{"formula": "orthorhombic Ba₂Np₂O₇", "sg": "Imma, No. 74", "xc": "r2SCAN+U", "electrons per atom (filled shells, Ba 5p)": 5.9, "band centre from the valence band top (filled shells, Ba 5p) [eV]": -12.03, "electrons per atom (filled shells, Np 6d)": 1.6, "band centre from the valence band top (filled shells, Np 6d) [eV]": -4.13, "electrons per atom (filled shells, Np 5f)": 3.6, "band centre from the valence band top (filled shells, Np 5f) [eV]": -1.90}
{"formula": "monoclinic La₂Zn₃In₂", "sg": "C2/m, No. 12", "xc": "r2SCAN", "electrons per atom (filled shells, La 5d)": 2.4, "band centre from the Fermi level (filled shells, La 5d) [eV]": -1.76, "electrons per atom (filled shells, La 4f)": 0.1, "band centre from the Fermi level (filled shells, La 4f) [eV]": -1.16, "electrons per atom (filled shells, Zn 3d)": 9.9, "band centre from the Fermi level (filled shells, Zn 3d) [eV]": -7.28}
{"formula": "PbInSe2", "sg": "Cm", "xc": "r2SCAN+rVV10", "electrons per atom (filled shells, Se 4p)": 4.5, "band centre from the valence band top (filled shells, Se 4p) [eV]": -2.97}
{"formula": "triclinic Na₆UMo₄O₁₈", "sg": "P-1, No. 2", "xc": "r2SCAN", "electrons per atom (filled shells, O 2p)": 4.8, "band centre from the valence band top (filled shells, O 2p) [eV]": -1.68}
{"formula": "monoclinic Na₂MnTiS₄", "sg": "P2/m, No. 10", "xc": "r2SCAN", "electrons per atom (filled shells, Mn 3d)": 5.3, "band centre from the Fermi level (filled shells, Mn 3d) [eV]": -3.12, "electrons per atom (filled shells, Ti 3d)": 2.5, "band centre from the Fermi level (filled shells, Ti 3d) [eV]": -3.43, "electrons per atom (filled shells, S 3p)": 5.0, "band centre from the Fermi level (filled shells, S 3p) [eV]": -3.30}
{"formula": "Ag7IrF12", "sg": "P-1", "xc": "r2SCAN", "electrons per atom (filled shells, Ag 4d)": 9.8, "band centre from the Fermi level (filled shells, Ag 4d) [eV]": -1.52, "electrons per atom (filled shells, Ir 5d)": 6.5, "band centre from the Fermi level (filled shells, Ir 5d) [eV]": -3.44, "electrons per atom (filled shells, F 2p)": 5.6, "band centre from the Fermi level (filled shells, F 2p) [eV]": -4.29}
{"formula": "monoclinic Am₂BN₂I", "sg": "P2₁/m, No. 11", "xc": "r2SCAN", "electrons per atom (filled shells, Am 6d)": 1.1, "band centre from the valence band top (filled shells, Am 6d) [eV]": -4.73, "electrons per atom (filled shells, Am 5f)": 6.9, "band centre from the valence band top (filled shells, Am 5f) [eV]": -0.43, "electrons per atom (filled shells, B 2p)": 1.4, "band centre from the valence band top (filled shells, B 2p) [eV]": -5.61}
{"formula": "monoclinic Li₃Tl₂RhO₆", "sg": "C2/m, No. 12", "xc": "r2SCAN", "electrons per atom (filled shells, O 2p)": 5.0, "band centre from the valence band top (filled shells, O 2p) [eV]": -3.40}
{"formula": "Y4Rh9Ga5", "sg": "R-3m", "xc": "r2SCAN", "electrons per atom (filled shells, Ga 4p)": 2.1, "band centre from the Fermi level (filled shells, Ga 4p) [eV]": -3.34}
{"formula": "tetragonal TaPdZn₂", "sg": "P4/mmm, No. 123", "xc": "r2SCAN", "electrons per atom (filled shells, Ta 5d)": 4.5, "band centre from the Fermi level (filled shells, Ta 5d) [eV]": -2.06, "electrons per atom (filled shells, Pd 4d)": 9.5, "band centre from the Fermi level (filled shells, Pd 4d) [eV]": -3.15, "electrons per atom (filled shells, Zn 3d)": 9.9, "band centre from the Fermi level (filled shells, Zn 3d) [eV]": -7.31}
{"formula": "hexagonal CeRhIn", "sg": "P-62m, No. 189", "xc": "r2SCAN", "electrons per atom (filled shells, In 5s)": 1.1, "band centre from the Fermi level (filled shells, In 5s) [eV]": -5.71, "electrons per atom (filled shells, In 5p)": 1.9, "band centre from the Fermi level (filled shells, In 5p) [eV]": -2.30}
{"formula": "BeAl2B28", "sg": "P1", "xc": "r2SCAN", "electrons per atom (filled shells, Al 3p)": 1.3, "band centre from the valence band top (filled shells, Al 3p) [eV]": -7.87, "electrons per atom (filled shells, B 2p)": 2.4, "band centre from the valence band top (filled shells, B 2p) [eV]": -5.07}
{"formula": "CaRh3GeSi", "sg": "P-6m2", "xc": "r2SCAN", "electrons per atom (filled shells, Si 3p)": 2.7, "band centre from the Fermi level (filled shells, Si 3p) [eV]": -4.07}
{"formula": "cubic Ba₃Ni₄Ga₄", "sg": "I-43m, No. 217", "xc": "r2SCAN", "electrons per atom (filled shells, Ba 5p)": 5.9, "band centre from the Fermi level (filled shells, Ba 5p) [eV]": -13.63, "electrons per atom (filled shells, Ni 3d)": 8.9, "band centre from the Fermi level (filled shells, Ni 3d) [eV]": -1.76, "electrons per atom (filled shells, Ga 4s)": 1.6, "band centre from the Fermi level (filled shells, Ga 4s) [eV]": -6.18}
{"formula": "triclinic CuMn₂V₃(PO₄)₆", "sg": "P1, No. 1", "xc": "r2SCAN+U", "electrons per atom (filled shells, Cu 3d)": 9.1, "band centre from the valence band top (filled shells, Cu 3d) [eV]": -2.30, "electrons per atom (filled shells, Mn 3d)": 5.1, "band centre from the valence band top (filled shells, Mn 3d) [eV]": -3.05, "electrons per atom (filled shells, V 3d)": 2.9, "band centre from the valence band top (filled shells, V 3d) [eV]": -4.42}
{"formula": "tetragonal Sn₂SbSe", "sg": "P4/mmm, No. 123", "xc": "r2SCAN+rVV10", "electrons per atom (filled shells, Sn 5s)": 1.7, "band centre from the Fermi level (filled shells, Sn 5s) [eV]": -6.64, "electrons per atom (filled shells, Sn 5p)": 2.1, "electrons per atom (filled shells, Sb 5s)": 1.6, "band centre from the Fermi level (filled shells, Sb 5s) [eV]": -9.48, "electrons per atom (filled shells, Sb 5p)": 3.4}
{"formula": "triclinic C₇H₁₃NO₂", "sg": "P-1, No. 2", "xc": "r2SCAN+rVV10", "electrons per atom (filled shells, N 2p)": 4.0, "band centre from the valence band top (filled shells, N 2p) [eV]": -6.83}
{"formula": "monoclinic LiYGe₂O₆", "sg": "C2/c, No. 15", "xc": "r2SCAN", "electrons per atom (filled shells, O 2p)": 5.0, "band centre from the valence band top (filled shells, O 2p) [eV]": -1.82}
{"formula": "hexagonal Hf₂SnB", "sg": "P6₃/mmc, No. 194", "xc": "r2SCAN", "electrons per atom (filled shells, Hf 5d)": 2.9, "band centre from the Fermi level (filled shells, Hf 5d) [eV]": -2.21, "electrons per atom (filled shells, Sn 5s)": 1.4, "band centre from the Fermi level (filled shells, Sn 5s) [eV]": -7.29, "electrons per atom (filled shells, Sn 5p)": 2.8, "band centre from the Fermi level (filled shells, Sn 5p) [eV]": -2.61}
{"formula": "tetragonal La₂Y₂Ge₂N", "sg": "I4/mmm, No. 139", "xc": "r2SCAN", "electrons per atom (filled shells, La 5d)": 1.9, "band centre from the Fermi level (filled shells, La 5d) [eV]": -1.96, "electrons per atom (filled shells, La 4f)": 0.1, "band centre from the Fermi level (filled shells, La 4f) [eV]": -1.69, "electrons per atom (filled shells, Y 4d)": 1.7, "band centre from the Fermi level (filled shells, Y 4d) [eV]": -2.83}
{"formula": "MoIr5Ga4", "sg": "P4/mmm", "xc": "r2SCAN", "electrons per atom (filled shells, Mo 4d)": 5.1, "band centre from the Fermi level (filled shells, Mo 4d) [eV]": -3.22, "electrons per atom (filled shells, Ir 5d)": 8.0, "band centre from the Fermi level (filled shells, Ir 5d) [eV]": -3.43, "electrons per atom (filled shells, Ga 4s)": 1.0, "band centre from the Fermi level (filled shells, Ga 4s) [eV]": -8.52}
{"formula": "tetragonal BaAu₂GaSn", "sg": "P4/nmm, No. 129", "xc": "r2SCAN", "electrons per atom (filled shells, Ba 5p)": 6.0, "band centre from the Fermi level (filled shells, Ba 5p) [eV]": -13.74, "electrons per atom (filled shells, Au 5d)": 9.6, "band centre from the Fermi level (filled shells, Au 5d) [eV]": -4.92, "electrons per atom (filled shells, Ga 4s)": 1.5, "band centre from the Fermi level (filled shells, Ga 4s) [eV]": -6.39}
{"formula": "Ba3YRu2O9", "sg": "P63/mmc", "xc": "r2SCAN", "electrons per atom (filled shells, O 2p)": 5.0, "band centre from the valence band top (filled shells, O 2p) [eV]": -3.38}
{"formula": "rhombohedral Ag₆GeF₁₂", "sg": "R-3, No. 148", "xc": "r2SCAN", "electrons per atom (filled shells, Ag 4d)": 9.7, "band centre from the Fermi level (filled shells, Ag 4d) [eV]": -1.74, "electrons per atom (filled shells, Ge 4s)": 0.5, "band centre from the Fermi level (filled shells, Ge 4s) [eV]": -9.41, "electrons per atom (filled shells, Ge 4p)": 0.7, "band centre from the Fermi level (filled shells, Ge 4p) [eV]": -6.65}